{"formula": "amorphous InGaZnO4 of low density (4.75 g/cm³)", "case": "O atom (bonded to 2 In and 1 Zn at 1.89 to 2.07 Å), defect-free, quenched sample 4", "xc": "HSE06 on r2SCAN geometries", "remark": "such values missed their lab check; a learned potential made the glass", "nuclear quadrupole coupling constant C_Q of ¹⁷O [MHz]": 5.41}